Simulation summary

aqueous [Pt(C5H7O2)(H2O)2]⁺, square planar, singlet, ligand bound by 2 carbonyl O; ligand, in any protonation state: acetylacetonate by ωB97M-V/SMD//B3LYP-D4 with no outer waters => Wiberg bond order from Pt to the ligand's carbonyl O 0.47, Wiberg bond order from Pt to water 0.31